Simulation summary

[r²SCAN] NbOI₂-type monolayer NbOI₂, at -2% strain along the halogen-bridged axis with the other axis held, uniform polarization reversal at fixed lattice (remark: not checked against measurements): barrier to ferroelectric switching = 24.78 meV per 8-atom cell